Ge(001) with an overlayer of GeO₂, Ge atom (bonded to 1 O at 1.79 Å and 3 Ge at 2.44 to 2.67 Å; 1.6 Å from the defect's centre; 1.5 Å into the Ge from the interface) at an O vacancy (charge 0; 0.9 Å into the Ge from the interface) in a stack; r²SCAN ΔSCF on HSE06 geometries (remark: atoms' shifts narrowly missed their lab check; one small model of the interface); core-level Ge 2p binding-energy shift (relative to the same atom without the defect): -0.35 eV